First-principles data

formula & case & theory & remark & result \\
\hline
free-standing ZrO2 slab (parent phase: tetragonal P42/nmc, orientation: (112), cation layers: 8) & top and bottom surfaces each with 4 H2O added per 37 Å², Miller indices of the 3.6 × 3.6 × 5.2 Å cell & r2SCAN+rVV10 & not checked against measurements & energy of the parent bulk crystal relative to the bulk monoclinic (P21/c) phase 60.9 meV per cation \\
Al0.83Sc0.17N (wurtzite), Lu content 8.33% of cation sites & fully relaxed, one Al36Sc8Lu4N48 SQS, uniform switching through the layered hexagonal (P6_3/mmc) structure & r2SCAN+rVV10 & - & average relative displacement of anions and cations on polarization reversal 1.097 angstrom; anion effective charge Z_eff averaged over its displacement -3.00 e \\